Simulation summary

CaAuAs in Amm2
functional: HSE06
electronic DOS in a window of about ±0.4 eV centered on the Fermi energy: 0.168 states/eV per atom

VInO3 in R-3
functional: CHGNet 0.3.0 (machine-learned potential)
remark: without LO-TO splitting
highest optical phonon frequency at Γ: 499 cm^-1